Simulation summary

[rev-vdW-DF2] TaWMo2Se8 (Imm2): volume = 20.9 A^3/atom
[MACE-MPA-0 (machine-learned potential)] V2WFe (Fm-3m, cubic): lowest zone-center optical phonon frequency (negative if imaginary) = 199.5 cm^-1
[MACE-MPA-0 (machine-learned potential)] TaCoNi (Cmcm, orthorhombic): volume = 13.1 A^3/atom
[HSE06] Pd2PtCd2O8 (C2/m): calculated VBM–CBM gap = 2.55 eV